Simulation summary

crystal, space group, case, method, bond length d of the most stretched Co–Co pair at a shear strain of 0% [Å], bond length d of the most stretched Co–Co pair at a shear strain of 1.4% [Å], bond length d of the most stretched Co–Co pair at a shear strain of 3.5% [Å], bond length d of the most stretched Co–Co pair at a shear strain of 7% [Å], bond length d of the most stretched Co–Co pair at a shear strain of 10.5% [Å], bond length d of the most stretched Co–Co pair at a shear strain of 12.2% [Å]
cobalt (Co), "P63/mmc, no. 194", "in shear on (11-22) along [-1-123], other stresses relaxed", PBEsol, 2.440, 2.455, 2.480, 2.529, 2.588, 2.621